| crystal | system | functional | remark | initial-state ΔBE(O 1s) vs. the O mean in the defect-free film [eV] | initial-state O 1s core-level shift (CLS) from the same atom's binding energy in the pristine structure [eV] |
|---|---|---|---|---|---|
| amorphous In-Ga oxide (In:Ga = 1:2) | O atom (bonded to 2 In and 1 Ga; 2.69 Å from the defect) at interstitial H (charge +1; as a hydroxyl; nearest metals Ga at 2.2 Å, Ga at 2.4 Å, Ga at 2.5 Å, In at 2.9 Å and Ga at 3.3 Å) | r2SCAN | not checked against measurements; a learned potential made the glass; without the cell's charged background, about 0.2 eV higher per unit of positive charge; with the core hole its sign may differ | 0.41 | 0.14 |
| In-Ga-Zn oxide (amorphous, 2:1:3 metal atomic ratio) | O atom (bonded to 2 Ga and 2 Zn; 3.03 Å from the defect) at an O vacancy holding one H (charge -1; as H on metal; the missing O was bonded to 2 In and 2 Zn; nearest metals Zn at 1.7 Å, In at 1.8 Å, Zn at 2.0 Å, In at 2.4 Å and In at 3.5 Å) | r2SCAN | not checked against measurements; a learned potential made the glass; it may ionize in a larger cell; metals trap two of the electrons, and in HSE06 such forms are almost never as stable as charge +1; without the cell's charged background, about 0.2 eV higher per unit of positive charge; with the core hole its sign may differ | 0.54 | 0.10 |
| In-Ga-Zn oxide (amorphous, 3:2:1 metal atomic ratio) | O atom (bonded to 2 Ga and 1 Zn; 3.33 Å from the defect) at an O vacancy (charge +2; the missing O was bonded to 1 In, 1 Ga and 1 Zn; nearest metals Ga at 2.2 Å, In at 2.5 Å, Zn at 2.6 Å, In at 3.1 Å and Ga at 3.5 Å) | r2SCAN | not checked against measurements; a learned potential made the glass; without the cell's charged background, about 0.2 eV higher per unit of positive charge; with the core hole its sign may differ | 0.34 | 0.21 |
| a-In-Zn-O (cation ratio In:Zn = 2:1) | O atom (bonded to 4 In; to 3 In without the defect; 2.30 Å from the defect) at an O vacancy (charge +2; the missing O was bonded to 3 In and 1 Zn; nearest metals In at 2.3 Å, In at 2.3 Å, In at 2.6 Å, Zn at 2.7 Å and In at 3.3 Å) | r2SCAN | not checked against measurements; a learned potential made the glass; includes a lasting rearrangement of the glass; without the cell's charged background, about 0.2 eV higher per unit of positive charge; with the core hole its sign may differ | 0.55 | 0.54 |
| low-density a-InGaZnO₄ (ρ = 5.53 g/cm³) | O atom (bonded to 1 Ga and 2 Zn; 2.76 Å from the defect) at two interstitial H from a split H2 (charge 0; as one H on metal and a hydroxyl; the metals nearest to either H are Zn at 1.7 Å, Zn at 1.7 Å, Zn at 2.3 Å, Ga at 2.4 Å and Ga at 2.6 Å) | r2SCAN | not checked against measurements; a learned potential made the glass; with the core hole its sign may differ | -0.22 | -0.57 |
| amorphous In-Ga-Zn oxide (In:Ga:Zn = 2:3:1) | O atom (neighbours Ga at 1.92 Å (which has 4 O), Ga at 1.93 Å (4 O), Zn at 2.22 Å (4 O), Zn at 2.25 Å (4 O); 1.72 Å from the defect) at an O vacancy (charge +2; the missing O was bonded to 2 Ga and 1 Zn; nearest metals Ga at 2.0 Å, Zn at 2.1 Å, Zn at 2.7 Å, Ga at 3.2 Å and Ga at 3.2 Å) | r2SCAN | not checked against measurements; a learned potential made the glass; includes a lasting rearrangement of the glass; without the cell's charged background, about 0.2 eV higher per unit of positive charge; with the core hole its sign may differ | 1.32 | 1.05 |
| a-In-Ga-O (cation ratio In:Ga = 1:5) | O atom (neighbours Ga at 1.84 Å (which has 4 O), Ga at 1.89 Å (4 O), Ga at 2.24 Å (5 O); 3.41 Å from the defect) at an O vacancy holding one H (charge +1; as H on metal; the missing O was bonded to 3 Ga; nearest metals Ga at 1.8 Å, Ga at 2.0 Å, Ga at 2.1 Å, Ga at 3.1 Å and Ga at 3.6 Å) | r2SCAN | not checked against measurements; a learned potential made the glass; without the cell's charged background, about 0.2 eV higher per unit of positive charge; with the core hole its sign may differ | 0.33 | 0.26 |
| amorphous Ga-Zn oxide (Ga:Zn = 2:1) | O atom (bonded to 2 Ga and 1 Zn; 2.87 Å from the defect) at an O vacancy with one H 2.8 Å away (charge -1; as H on metal; the missing O was bonded to 2 Ga and 1 Zn; the metals nearest to the vacant site are Ga at 1.5 Å, Ga at 1.5 Å, Zn at 2.6 Å, Ga at 3.5 Å and Zn at 3.5 Å) | r2SCAN | not checked against measurements; a learned potential made the glass; metals trap two of the electrons; without the cell's charged background, about 0.2 eV higher per unit of positive charge; with the core hole its sign may differ | -0.31 | -0.12 |